DFT results

With r2SCAN+D3(BJ), we obtain for a 2D sheet of BiSbSeTe2 (in-plane strain: -1.5%, biaxial) an energy difference ΔE with respect to the unstrained lattice of 4.108 meV/atom and an average in-plane stress (tensile positive) of -1.391 N/m. Calculations on orthorhombic Au2Rb5CsGe8 (Pmm2, No. 25) (under biaxial strain of -0.8% in the (001) plane) with SevenNet-l3i5+D3(BJ) (machine-learned potential) yield an energy difference ΔE with respect to the unstrained lattice of 0.319 meV/atom and a mean in-plane stress σ∥ (positive = tensile) of -0.204 GPa. With PBE+D3, we obtain for Se (P3121) (+1.5% shear strain between [11-20] and [1-100]) an energy difference ΔE with respect to the unstrained lattice of 0.174 meV/atom and a shear stress component of 0.145 GPa. Calculations on rhombohedral ZnMgGe2O6 (R3, No. 146) (uniaxial strain ∥ [11-20]: -2.4%, transverse dimensions constant) with PBEsol yield an energy difference ΔE with respect to the unstrained lattice of 6.761 meV/atom and a uniaxial tensile stress (negative in compression) of -8.986 GPa. With PBEsol, we obtain for monoclinic Sc2YLaO6 (Cm, No. 8) (uniaxial [100] strain of +0.75%) an energy difference ΔE with respect to the unstrained lattice of 0.232 meV/atom and a uniaxial tensile stress (negative in compression) of 0.976 GPa. With MACE-MPA-0 (machine-learned potential), we obtain for monoclinic MoTiH (Cm, No. 8) (ε_biax = -2.4% in the (100) plane, all other strains zero) an energy difference ΔE with respect to the unstrained lattice of 18.91 meV/atom and a mean in-plane stress σ∥ (positive = tensile) of -11.45 GPa. With PBE, we obtain for rhombohedral lanthanum gallate (uniaxial [0001] strain of +0.75%) an energy difference ΔE with respect to the unstrained lattice of 0.533 meV/atom and a uniaxial tensile stress (negative in compression) of 1.782 GPa. With MACE-MPA-0 (machine-learned potential), we obtain for monoclinic PbIn2HgMg2 (Pm, No. 6) (ε_biax = -3% in the (010) plane, all other strains zero) an energy difference ΔE with respect to the unstrained lattice of 11.84 meV/atom and a mean in-plane stress σ∥ (positive = tensile) of -2.719 GPa. With PET-OMAD-S (machine-learned potential), we obtain for HfZrTi2Si4 (Pm) (+3% uniaxial strain along [010]) an energy difference ΔE with respect to the unstrained lattice of 7.972 meV/atom and a uniaxial tensile stress (negative in compression) of 5.578 GPa. With PET-OMat-S (machine-learned potential), we obtain for orthorhombic LiFePO4 (lithium iron phosphate) (Pnma, No. 62) (under biaxial strain of +0.5% in the (001) plane) an energy difference ΔE with respect to the unstrained lattice of 0.305 meV/atom and a mean in-plane stress σ∥ (positive = tensile) of 0.893 GPa. With Stillinger-Weber (force field), we obtain for hexagonal ZnS (zinc sulfide) (P63mc, No. 186) (under biaxial strain of +0.8% in the (11-20) plane) an energy difference ΔE with respect to the unstrained lattice of 0.742 meV/atom and a mean in-plane stress σ∥ (positive = tensile) of 0.749 GPa. Calculations on orthorhombic Ti2N2O (Cmc21, No. 36) (under biaxial strain of -1% in the (100) plane) with SevenNet-0+D3(BJ) (machine-learned potential) yield an energy difference ΔE with respect to the unstrained lattice of 0.714 meV/atom and a mean in-plane stress σ∥ (positive = tensile) of -0.751 GPa. With r²SCAN, we obtain for monoclinic InScYN3 (C2/m, No. 12) (shear strain of +1.5% between the [010] and [001] directions) an energy difference ΔE with respect to the unstrained lattice of 1.223 meV/atom and a shear stress component of 2.012 GPa. With PET-OMAD-S (machine-learned potential), we obtain for monoclinic GeSi5 (Cm, No. 8) (under biaxial strain of +2.4% in the (001) plane) an energy difference ΔE with respect to the unstrained lattice of 13.35 meV/atom and a mean in-plane stress σ∥ (positive = tensile) of 3.897 GPa. Calculations on clinoenstatite (magnesium metasilicate) (P21/c, No. 14) (uniaxial [100] strain of +3.6%) with rigid-ion Morse (force field) yield an energy difference ΔE with respect to the unstrained lattice of 7.195 meV/atom and a uniaxial tensile stress (negative in compression) of 6.037 GPa. Calculations on trigonal Al3InN3As (P3m1, No. 156) (under biaxial strain of +1% in the (0001) plane) with PET-MAD-S 1.6 (machine-learned potential) yield an energy difference ΔE with respect to the unstrained lattice of 2.012 meV/atom and a mean in-plane stress σ∥ (positive = tensile) of 2.247 GPa. With GFN1-xTB (tight binding), we obtain for GeSi2N4 (R3m) (-1.5% uniaxial strain along [0001]) an energy difference ΔE with respect to the unstrained lattice of 2.718 meV/atom and a uniaxial tensile stress (negative in compression) of -6.175 GPa. Calculations on tetragonal Al2Ni3 (P4/mmm, No. 123) (under biaxial strain of +0.75% in the (001) plane) with PET-OMat-S (machine-learned potential) yield an energy difference ΔE with respect to the unstrained lattice of 0.425 meV/atom and a mean in-plane stress σ∥ (positive = tensile) of 0.834 GPa. Calculations on YSc2AlN4 (C2) (+1.5% biaxial strain in the (100) plane, other dimensions held) with PBEsol yield an energy difference ΔE with respect to the unstrained lattice of 7.605 meV/atom and a mean in-plane stress σ∥ (positive = tensile) of 7.166 GPa. Calculations on tetragonal VZrSi (P4/nmm, No. 129) (shear strain of +4.5% between the [001] and [100] directions) with PET-OMAD-S (machine-learned potential) yield an energy difference ΔE with respect to the unstrained lattice of 9.020 meV/atom and a shear stress component of 4.081 GPa. Calculations on rhombohedral Al2NP (R3m, No. 160) (under biaxial strain of -1.5% in the (0001) plane) with PBE+D3(BJ) yield an energy difference ΔE with respect to the unstrained lattice of 4.552 meV/atom and a mean in-plane stress σ∥ (positive = tensile) of -3.288 GPa. With PET-MAD-S 1.6+D3(BJ) (machine-learned potential), we obtain for monoclinic AgLi4F5 (C2/m, No. 12) (under biaxial strain of -0.75% in the (001) plane) an energy difference ΔE with respect to the unstrained lattice of 0.351 meV/atom and a mean in-plane stress σ∥ (positive = tensile) of -0.811 GPa. With PBEsol+D3, we obtain for BPS4 (I222) (+3.6% biaxial strain in the (001) plane, other dimensions held) an energy difference ΔE with respect to the unstrained lattice of 15.77 meV/atom and a mean in-plane stress σ∥ (positive = tensile) of 3.307 GPa. With PET-OMat-S+D3(BJ) (machine-learned potential), we obtain for Ga2SeS (P3m1) (+1% uniaxial strain along [11-20]) an energy difference ΔE with respect to the unstrained lattice of 0.652 meV/atom and a uniaxial tensile stress (negative in compression) of 0.914 GPa. Calculations on trigonal SnFe6Ge2Si3 (P3m1, No. 156) (uniaxial strain ∥ [0001]: +3.6%, transverse dimensions constant) with PBEsol (remark: doubtful) yield an energy difference ΔE with respect to the unstrained lattice of 12.59 meV/atom. With PBE+D3(BJ), we obtain for beta-germanium nitride (P63/m, No. 176) (under biaxial strain of -0.75% in the (0001) plane) (remark: doubtful: it includes the strain energy of another functional's geometry) an energy difference ΔE with respect to the unstrained lattice of 3.226 meV/atom. With PBE+D3(BJ), we obtain for hexagonal GaTlSeTe (P-6m2, No. 187) (under biaxial strain of +1.5% in the (0001) plane) an energy difference ΔE with respect to the unstrained lattice of 2.741 meV/atom and a mean in-plane stress σ∥ (positive = tensile) of 0.989 GPa. With PET-MAD-S 1.6 (machine-learned potential), we obtain for orthorhombic Ti3HfSi4 (Pmmm, No. 47) (under biaxial strain of -1% in the (010) plane) an energy difference ΔE with respect to the unstrained lattice of 1.981 meV/atom and a mean in-plane stress σ∥ (positive = tensile) of -2.170 GPa. Calculations on trigonal RuNb3N4 (P3m1, No. 156) (under biaxial strain of -0.75% in the (0001) plane) with MACE-MPA-0 (machine-learned potential) (remark: doubtful: it relaxed to a cell whose proportions differ from the given one's by over 8%) yield an energy difference ΔE with respect to the unstrained lattice of 1.069 meV/atom and a mean in-plane stress σ∥ (positive = tensile) of -2.167 GPa. Calculations on a 2D sheet of W2Se3S (uniaxial strain of +2% parallel to the shortest primitive vector) with Stillinger-Weber (force field) yield an energy difference ΔE with respect to the unstrained lattice of 4.575 meV/atom and a uniaxial stress as force per unit width (positive for tension) of 2.377 N/m. Calculations on trigonal Ga2InN3 (P3m1, No. 156) (under biaxial strain of +3% in the (0001) plane) with GFN1-xTB (tight binding) yield an energy difference ΔE with respect to the unstrained lattice of 13.07 meV/atom and a mean in-plane stress σ∥ (positive = tensile) of 4.723 GPa. With PBEsol, we obtain for rhombohedral Li4NCl (R-3m, No. 166) (under biaxial strain of -2% in the (0001) plane) an energy difference ΔE with respect to the unstrained lattice of 4.329 meV/atom and a mean in-plane stress σ∥ (positive = tensile) of -2.559 GPa.